First-principles data

Q: What does RPBE give for β-ZrSi in Cmcm (remark: not checked against measurements)?
A: The square of the intraband plasma energy along the a axis is 10.4 eV², the ħ²ω_p² (Drude, E ∥ b) is 11.7 eV² and the (ħω_p,c)² is 14.5 eV².

Q: What does DFT (r2SCAN) give for Hf1 Ir3 in Pm-3m (remark: not checked against measurements)?
A: The squared Drude plasma energy is 36.1 eV².

Task: estimate the RPBE result for Hf2 Si1 in I4/mcm (remark: not checked against measurements).
Answer: square of the intraband plasma energy along the a axis 7.05 eV² and (ħω_p,c)² 22.7 eV²

Task: estimate the RPBE result for Au3 Cu1 in Pm-3m (remark: not checked against measurements).
Answer: squared Drude plasma energy 52.6 eV²

Task: estimate the DFT (r2SCAN) result for La1 Pd2 Si2 in I4/mmm (remark: not checked against measurements).
Answer: square of the intraband plasma energy along the a axis 20.7 eV² and (ħω_p,c)² 40.4 eV²

Q: What does RPBE give for L12 PdCu3 in Pm-3m (remark: not checked against measurements)?
A: The squared Drude plasma energy is 45.4 eV².

Task: estimate the RPBE result for Ca2MgPd2 in Immm (remark: not checked against measurements).
Answer: square of the intraband plasma energy along the a axis 27.3 eV², ħ²ω_p² (Drude, E ∥ b) 25.3 eV² and (ħω_p,c)² 19.6 eV²

Q: What does DFT (r2SCAN) give for Ni2 Si2 Y1 in I4/mmm (remark: not checked against measurements)?
A: The square of the intraband plasma energy along the a axis is 21.2 eV² and the (ħω_p,c)² is 34.9 eV².

Q: What does DFT (r2SCAN) give for η2-CuAl in C2/m (remark: not checked against measurements)?
A: The squared Drude plasma frequency in energy units, xx, along a is 37.5 eV², the squared Drude plasma frequency in energy units, yy, along b is 52.5 eV² and the square of the intraband plasma energy, zz component is 49.4 eV².

Task: estimate the DFT-PBEsol result for rutile-type IrO2 (remark: not checked against measurements).
Answer: square of the intraband plasma energy along the a axis 18.1 eV² and (ħω_p,c)² 10.7 eV²

Task: estimate the RPBE result for L12 ScGa3 in Pm-3m (remark: not checked against measurements).
Answer: squared Drude plasma energy 48.1 eV²

Task: estimate the RPBE result for delta-Pd2Al3 in P-3m1 (remark: not checked against measurements).
Answer: square of the intraband plasma energy along the a axis 37.3 eV² and (ħω_p,c)² 24.7 eV²

Q: What does DFT-PBEsol give for Pd3In in Pm-3m (remark: not checked against measurements)?
A: The squared Drude plasma energy is 28.0 eV².

Task: estimate the DFT-PBEsol result for half-Heusler MgPtSb in F-43m (remark: not checked against measurements).
Answer: squared Drude plasma energy 37.7 eV²

Task: estimate the r2SCAN + SOC result for CsCl-type TiRe (remark: not checked against measurements).
Answer: squared Drude plasma energy 54.6 eV²